- Cs2NaSe2 [C2/m, no. 12]: r²SCAN+rVV10 shifted to the HSE06 gap computed absorption onset relative to the band gap 0.01 eV, direct absorption edge (α = 10 μm⁻¹) 3.91 eV, α at 589 nm (direct transitions only) 0.00 per μm, ideal PCE at 0.5 μm absorber thickness (direct transitions only) 19.2 %
- ScTa2Ru5B2 [Cmmm, no. 65]: r²SCAN reflectance (λ = 450 nm) 56 %, reflectance (λ = 550 nm) 55 %, reflectance (λ = 633 nm) 54 %, reflectance (λ = 650 nm) 54 %
- KTlIrF6 [P-31c], 193Ir Mössbauer spectrum: r²SCAN δ(Ir) relative to metallic Ir -1.67 mm/s
- Zr4CoBi2 [I4/mcm]: r²SCAN average interband dielectric loss factor ε″ over the 800–2500 nm band 32
- Tl2DyInI6 [R3]: r²SCAN+rVV10 5p-projected electron count per In site in the occupied bands 1.0, 5p-projected electron count per I site in the occupied bands 5.3, VBM-referenced center of mass of the occupied I 5p partial DOS -2.07 eV
- Sr2YbOsO6 [P21/c, no. 14]: r²SCAN shifted to the HSE06 gap computed absorption onset relative to the band gap 0.23 eV, direct absorption edge (α = 10 μm⁻¹) 2.41 eV, α at 589 nm (direct transitions only) 0.00 per μm, ideal PCE at 0.5 μm absorber thickness (direct transitions only) 12.9 %
- Ca2NiPdSn4 [Amm2, no. 38]: r²SCAN absorption cross section per unit volume of a small sphere in water from 400 to 700 nm 16 μm²/μm³, absorption cross section per unit volume of a small sphere in water from 700 to 1350 nm 7.0 μm²/μm³
- BiGa3(BO3)4 [R32, no. 155]: r²SCAN bulk modulus K 192 GPa